Simulation summary

With r²SCAN, we obtain for Hf2Pt9Bi (P4/mmm) an average imaginary part of the interband relative permittivity (800–2500 nm) of 25.
Calculations on Ba₂Mg₃Ag₂ (No. 12) with r²SCAN yield an intensity reflection coefficient at 450 nm of 68 %, an intensity reflection coefficient at 550 nm of 64 %, an intensity reflection coefficient at 633 nm of 67 % and an intensity reflection coefficient at 650 nm of 68 %.
Calculations on CrOF (No. 14) with r2SCAN+U yield an n-type DOS effective mass of 7.6 m0, an effective DOS N_c (T = 300 K) of 5.3e+20 per cm³, a CB1–CB2 separation within the CBM spin channel of 0.00 eV, a hole mass of 9.0 m0, a m*_DOS,h of 13 m0 and an effective density of states at the valence band edge at room temperature of 1.1e+21 per cm³.
With r²SCAN, we obtain for SrCaPtAg (No. 216) a partial DOS of Sr 4d states at E_F per eV and Sr atom of 0.84, a partial DOS of Ca 3d states at E_F per eV and Ca atom of 0.52, a partial DOS of Pt 5d states at E_F per eV and Pt atom of 0.13 and a partial DOS of Ag 4d states at E_F per eV and Ag atom of 0.021.
Calculations on Ba₂Mg₁₂Al₅ (No. 166) with r²SCAN yield an interband imaginary permittivity ε″ at 3 eV of 7.8 and an interband imaginary permittivity ε″ at 5 eV of 1.8.
With r2SCAN+rVV10, we obtain for C₂H₄CdIN₅ (No. 14) a m*_DOS,h of 9.2 m0, an effective density of states at the valence band edge at room temperature of 7e+20 per cm³ and an energy offset between the first and second valence bands of 0.00 eV.
With r²SCAN, we obtain for lithia (Li₂O) (No. 136) an incompressibility of 71 GPa. In the lab, Li2O (anti-fluorite, Fm-3m) shows a bulk modulus of 90 GPa.
With r²SCAN, we obtain for TiCoCuGa (No. 216) an absorption cross section per unit volume of a small sphere in water from 400 to 700 nm of 13 μm²/μm³ and an absorption cross section per unit volume of a small sphere in water from 700 to 1350 nm of 5.3 μm²/μm³.
With r²SCAN, we obtain for RuRhPt (No. 44) an intensity reflection coefficient at 450 nm of 76 %, an intensity reflection coefficient at 550 nm of 79 %, an intensity reflection coefficient at 633 nm of 79 % and an intensity reflection coefficient at 650 nm of 80 %.
With r²SCAN, we obtain for Ba₂RhIn (No. 38) an intensity reflection coefficient at 450 nm of 53 %, an intensity reflection coefficient at 550 nm of 49 %, an intensity reflection coefficient at 633 nm of 53 % and an intensity reflection coefficient at 650 nm of 53 %.
Calculations on NaSn₂IBr₄ (No. 12) with r²SCAN yield a r2SCAN band gap before spin-orbit correction of 2.53 eV.
Calculations on Cs₂RhBr₅ (No. 107) with r2SCAN+rVV10 yield a valence-band hole effective mass within the ab plane of 7.3 m0 and a hole eff. mass (c direction) of 11 m0.
With r²SCAN, we obtain for Sr₃Sn₂ (No. 127) a partial DOS of Sr 4d states at E_F per eV and Sr atom of 0.57, a partial DOS of Sn 5s states at E_F per eV and Sn atom of 0.005 and a partial DOS of Sn 5p states at E_F per eV and Sn atom of 0.43.
Calculations on Cu₂Sc₂O₅ (No. 33) with r²SCAN yield a C44 of 64.9 GPa, a C55 of 83.3 GPa and a C66 of 40.3 GPa.
With r2SCAN+U, we obtain for CdCr₂SnO₆ (No. 146) a separation of the two highest valence bands in the VBM spin channel of 0.09 eV.
Calculations on BaPaBr₆ (No. 12) with r2SCAN+rVV10 yield a mean atomic volume of 38.4 Å³ per atom.
Calculations on MnFe2Ga3 (Cmmm) with r²SCAN yield a modulus of rigidity of 66.0 GPa, an elastic modulus (E) of 169 GPa, a transverse contraction ratio of 0.28, a density of 7.86 g/cm^3, a bulk modulus under hydrostatic loading of 127 GPa and an A_U of 1.1.
Calculations on Sr₂In₃Sn₃ (No. 47) with r²SCAN yield an interband imaginary permittivity ε″ at 0.5 eV of 114, an interband imaginary permittivity ε″ at 0.75 eV of 56, an interband imaginary permittivity ε″ at 1 eV of 35, an interband imaginary permittivity ε″ at 1.25 eV of 29, an interband imaginary permittivity ε″ at 1.5 eV of 23 and an interband imaginary permittivity ε″ at 2 eV of 15.
With r²SCAN, we obtain for Cu5AgZn6 (Cmmm) a real permittivity ε′ at 633 nm of -11 and an optical dielectric constant (imaginary part, 633 nm) of 3.0.
Calculations on CuInO(PO₄) (No. 62) with r²SCAN yield an avg. Bader vol. (Cu) of 10.2 Å3, an avg. Bader vol. (In) of 11.8 Å3, an avg. Bader vol. (P) of 2.8 Å3 and an avg. Bader vol. (O) of 14.0 Å3.
With r2SCAN+rVV10, we obtain for SrCaMgSbAs (No. 36) a calculated direct band gap of 1.32 eV and a calculated fundamental gap including spin–orbit effects of 0.90 eV.
With r2SCAN shifted to the HSE06 gap, we obtain for La₃GaO₆ (No. 36) a photon energy hν at the 1 per micron onset of direct absorption of 5.72 eV, a calculated absorption onset energy minus bandgap of 0.24 eV, a photon energy hν at the 10 per micron onset of direct absorption of 6.30 eV, an absorption coefficient at 589 nm from direct transitions of 0.00 per μm and a photovoltaic efficiency limit of a 0.5 μm film from direct optical transitions of 0.0 %.
Calculations on C20H14CdO10 (P-1) with r2SCAN+rVV10 yield a Cd-site V_zz of 10.7 ×10²¹ V/m² and a quadrupole asymmetry parameter for cadmium of 0.47.
With r2SCAN+rVV10, we obtain for C₁₂H₁₂CdN₄O₅S (No. 2) a hydrostatic pressure coefficient of the energy gap of -100 meV/GPa, a calculated band gap volume deformation potential of 1.40 eV, a calculated hydrostatic deformation potential of the lowest direct gap (dE/d ln V) of 1.40 eV and a bulk modulus under hydrostatic loading of 14.0 GPa.